formula & symmetry & method & result \\
\hline
NdPtSi & I41md & r²SCAN & 5d orbital population per Nd atom (occupied states) 2.1; occupied Nd 5d band centre relative to E$_{F}$ -2.64 eV; 5d orbital population per Pt atom (occupied states) 9.0; occupied Pt 5d band centre relative to E$_{F}$ -3.87 eV; 3p orbital population per Si atom (occupied states) 3.0; occupied Si 3p band centre relative to E$_{F}$ -2.96 eV \\
Sr2SnGeSe4 & P2/m & r2SCAN+rVV10 & 4p orbital population per Se atom (occupied states) 4.9; DOS-weighted average of E − E$_{VBM}$ over occupied Se 4p states -2.33 eV \\
PdYBaSe$_{3}$ & Pnma, No. 62 & r2SCAN+rVV10 & 5p orbital population per Ba atom (occupied states) 6.0; occupied Ba 5p band centre relative to E$_{F}$ -13.11 eV; 4d orbital population per Y atom (occupied states) 1.8; 4d orbital population per Pd atom (occupied states) 9.2; occupied Pd 4d band centre relative to E$_{F}$ -2.59 eV; 4p orbital population per Se atom (occupied states) 4.9 \\
LiMg4PdAu2 & R-3m & r²SCAN & 4d orbital population per Pd atom (occupied states) 9.7; occupied Pd 4d band centre relative to E$_{F}$ -3.08 eV; 5d orbital population per Au atom (occupied states) 9.8; occupied Au 5d band centre relative to E$_{F}$ -5.20 eV \\
Ga$_{2}$InMg$_{3}$Ca$_{3}$ & P-62m, No. 189 & r²SCAN & 5s orbital population per In atom (occupied states) 1.6; occupied In 5s band centre relative to E$_{F}$ -5.63 eV; 5p orbital population per In atom (occupied states) 3.8; occupied In 5p band centre relative to E$_{F}$ -1.78 eV; 4s orbital population per Ga atom (occupied states) 1.6; occupied Ga 4s band centre relative to E$_{F}$ -5.80 eV \\
BeRb$_{2}$GeCl$_{6}$ & R3m, No. 160 & r2SCAN+rVV10 & 4p orbital population per Rb atom (occupied states) 6.0; DOS-weighted average of E − E$_{VBM}$ over occupied Rb 4p states -10.10 eV; 4s orbital population per Ge atom (occupied states) 1.8; DOS-weighted average of E − E$_{VBM}$ over occupied Ge 4s states -5.23 eV; 4p orbital population per Ge atom (occupied states) 1.7; 3p orbital population per Cl atom (occupied states) 5.5 \\
Bi$_{8}$PdSr$_{4}$ & Pmm2, No. 25 & r2SCAN+rVV10 & 4d orbital population per Pd atom (occupied states) 9.4; occupied Pd 4d band centre relative to E$_{F}$ -3.36 eV; 6s orbital population per Bi atom (occupied states) 1.9; occupied Bi 6s band centre relative to E$_{F}$ -10.96 eV; 6p orbital population per Bi atom (occupied states) 3.7; occupied Bi 6p band centre relative to E$_{F}$ -2.52 eV \\
AuLa$_{2}$Te & R-3m, No. 166 & r2SCAN+rVV10 & 5d orbital population per La atom (occupied states) 2.1; occupied La 5d band centre relative to E$_{F}$ -2.41 eV; 4f orbital population per La atom (occupied states) 0.2; occupied La 4f band centre relative to E$_{F}$ -2.31 eV; 5d orbital population per Au atom (occupied states) 9.5; occupied Au 5d band centre relative to E$_{F}$ -5.13 eV \\
ZnAg$_{5}$Sb & P4/mmm, No. 123 & r²SCAN & 5p orbital population per Sb atom (occupied states) 3.8; occupied Sb 5p band centre relative to E$_{F}$ -2.95 eV \\
La4Zn2InAl & R-3m & r²SCAN & 5d orbital population per La atom (occupied states) 2.4; occupied La 5d band centre relative to E$_{F}$ -1.61 eV; 4f orbital population per La atom (occupied states) 0.1; occupied La 4f band centre relative to E$_{F}$ -0.88 eV; 3d orbital population per Zn atom (occupied states) 10; occupied Zn 3d band centre relative to E$_{F}$ -7.15 eV \\
Sn$_{4}$PdRuCa$_{2}$ & Amm2, No. 38 & r²SCAN & 5p orbital population per Sn atom (occupied states) 2.9; occupied Sn 5p band centre relative to E$_{F}$ -3.01 eV \\
SnGaAg$_{6}$ & P4/mmm, No. 123 & r²SCAN & 4d orbital population per Ag atom (occupied states) 9.8; occupied Ag 4d band centre relative to E$_{F}$ -5.04 eV; 4s orbital population per Ga atom (occupied states) 1.5; occupied Ga 4s band centre relative to E$_{F}$ -6.34 eV; 4p orbital population per Ga atom (occupied states) 2.5; occupied Ga 4p band centre relative to E$_{F}$ -3.29 eV \\
Li2NiPdCd2In2 & P-4m2 & r²SCAN & 3d orbital population per Ni atom (occupied states) 9.0; occupied Ni 3d band centre relative to E$_{F}$ -1.50 eV; 4d orbital population per Pd atom (occupied states) 9.5; occupied Pd 4d band centre relative to E$_{F}$ -3.16 eV; 4d orbital population per Cd atom (occupied states) 10; occupied Cd 4d band centre relative to E$_{F}$ -9.19 eV \\
InAu & P6$_{3}$/mmc, No. 194 & r²SCAN & 5d orbital population per Au atom (occupied states) 9.6; occupied Au 5d band centre relative to E$_{F}$ -4.99 eV; 5s orbital population per In atom (occupied states) 1.4; occupied In 5s band centre relative to E$_{F}$ -5.33 eV; 5p orbital population per In atom (occupied states) 2.0; occupied In 5p band centre relative to E$_{F}$ -3.43 eV \\
Rb2Ni3Te4 & Fmmm & r2SCAN+rVV10 & 5p orbital population per Te atom (occupied states) 4.6; DOS-weighted average of E − E$_{VBM}$ over occupied Te 5p states -3.37 eV \\
NbAtCl3 & Immm & r2SCAN+rVV10 & 4d orbital population per Nb atom (occupied states) 3.8; 6p orbital population per At atom (occupied states) 4.8; DOS-weighted average of E − E$_{VBM}$ over occupied At 6p states -2.02 eV; 3p orbital population per Cl atom (occupied states) 5.3; DOS-weighted average of E − E$_{VBM}$ over occupied Cl 3p states -3.13 eV \\
K2Tl4O7 & P-31m & r²SCAN & 3p orbital population per K atom (occupied states) 6.0; DOS-weighted average of E − E$_{VBM}$ over occupied K 3p states -12.65 eV; 6s orbital population per Tl atom (occupied states) 0.8; DOS-weighted average of E − E$_{VBM}$ over occupied Tl 6s states -4.97 eV; 6p orbital population per Tl atom (occupied states) 0.8; DOS-weighted average of E − E$_{VBM}$ over occupied Tl 6p states -2.53 eV \\
UTeI & Pmmn, No. 59 & r2SCAN+rVV10 & 6d orbital population per U atom (occupied states) 2.0; 5f orbital population per U atom (occupied states) 3.2; DOS-weighted average of E − E$_{VBM}$ over occupied U 5f states -0.27 eV; 5s orbital population per Te atom (occupied states) 1.6; DOS-weighted average of E − E$_{VBM}$ over occupied Te 5s states -11.22 eV; 5p orbital population per Te atom (occupied states) 4.4 \\
GaZn$_{2}$PtSr & Imm2, No. 44 & r²SCAN & 4p orbital population per Ga atom (occupied states) 3.0; occupied Ga 4p band centre relative to E$_{F}$ -2.67 eV \\
C$_{4}$H$_{9}$ClO$_{2}$S & P2$_{1}$/c, No. 14 & r2SCAN+rVV10 & 2p orbital population per C atom (occupied states) 2.9; DOS-weighted average of E − E$_{VBM}$ over occupied C 2p states -5.13 eV; 1s orbital population per H atom (occupied states) 0.6; DOS-weighted average of E − E$_{VBM}$ over occupied H 1s states -5.27 eV; 2p orbital population per O atom (occupied states) 4.6; DOS-weighted average of E − E$_{VBM}$ over occupied O 2p states -3.79 eV \\
Sn$_{2}$TlCs$_{2}$Br$_{7}$ & I4/mmm, No. 139 & r2SCAN+rVV10 & 5p orbital population per Cs atom (occupied states) 6.0; DOS-weighted average of E − E$_{VBM}$ over occupied Cs 5p states -9.07 eV; 6s orbital population per Tl atom (occupied states) 2.0; DOS-weighted average of E − E$_{VBM}$ over occupied Tl 6s states -6.20 eV; 6p orbital population per Tl atom (occupied states) 0.6; 5s orbital population per Sn atom (occupied states) 1.9 \\
Pd$_{2}$Ca$_{3}$As$_{3}$ & Cmcm, No. 63 & r²SCAN & 4d orbital population per Pd atom (occupied states) 9.4; occupied Pd 4d band centre relative to E$_{F}$ -3.04 eV; 4s orbital population per As atom (occupied states) 1.7; occupied As 4s band centre relative to E$_{F}$ -10.98 eV; 4p orbital population per As atom (occupied states) 4.2; occupied As 4p band centre relative to E$_{F}$ -2.86 eV \\
InTl$_{2}$Br$_{3}$ & R-3c, No. 167 & r2SCAN+rVV10 & 6s orbital population per Tl atom (occupied states) 1.9; DOS-weighted average of E − E$_{VBM}$ over occupied Tl 6s states -4.84 eV; 6p orbital population per Tl atom (occupied states) 0.8; 5s orbital population per In atom (occupied states) 1.9; DOS-weighted average of E − E$_{VBM}$ over occupied In 5s states -3.12 eV; 5p orbital population per In atom (occupied states) 0.9 \\
Cd$_{2}$GeBr$_{6}$ & P-31m, No. 162 & r2SCAN+rVV10 & 4d orbital population per Cd atom (occupied states) 10; DOS-weighted average of E − E$_{VBM}$ over occupied Cd 4d states -8.00 eV; 4s orbital population per Ge atom (occupied states) 2.0; DOS-weighted average of E − E$_{VBM}$ over occupied Ge 4s states -6.15 eV; 4p orbital population per Ge atom (occupied states) 1.7; 4p orbital population per Br atom (occupied states) 5.5 \\